At the DFT-r2SCAN level, In$_{14}$Ni$_{3}$Pd$_{3}$ [R3m, no. 160] shows an average DOS within approximately ±0.4 eV of the Fermi level of 0.255 states/eV per atom.
According to mBEEF, AlZn$_{3}$ [P4/mmm, no. 123] has an average DOS within approximately ±0.2 eV of the Fermi level of 0.298 states/eV per atom.
At the DFT-r2SCAN level, substitutional lutetium on the cerium site (Lu$_{\mathrm{Ce}}$) in ceria (cerium dioxide) [Fm-3m, no. 225] (1 in 16) shows a lattice constant a of 5.428 Å, a mean dopant-site bond length (CN = 8) of 2.339 Å and a volumetric strain based on volume per atom of -0.502 %.
According to DFT-r2SCAN, RaAlO6I [P312] has a lattice constant a of 5.075 Å and a length of lattice vector c of 6.009 Å.